DFT results

1. amorphous HfO₂ with 6.7 OH/nm², reaction O-H* + Hf(NMe2)4 → O-Hf(NMe2)3* + HNMe2 (Hf(NMe2)4 = tetrakis(dimethylamido)hafnium) at a full inhibitor layer of imidazole (bound by imidazole + OH* → C3H3N2* + H2O; 3.3 per nm²), less one molecule per cell,, A = 1.19 nm² per cell: rev-vdW-DF2//r²SCAN+rVV10 (remark: not checked against measurements; one patch of a glass that a learned potential made) reaction energy before product desorption, relative to the separated reactants -1.41 eV, reaction energy from the separated reactants to the separated products -0.91 eV
2. clean (100)-oriented TiN surface, reaction [C4H9S]* + LaCp3 → C5H5* + [C4H9S]La(C5H5)2 (LaCp3 = tris(cyclopentadienyl)lanthanum) at a full inhibitor layer of butanethiol (bound by BuSH → C4H9S* + ½ H2; 5.6 per nm²), less one molecule per cell,, A = 1.78 nm² per cell: optB88-vdW//r²SCAN+rVV10 (remark: not checked against measurements; in the adsorbed product the ligand only bridges to the surface; other bonds change too; the reference layer relaxed to a lower form) reaction energy before product desorption, relative to the separated reactants 0.64 eV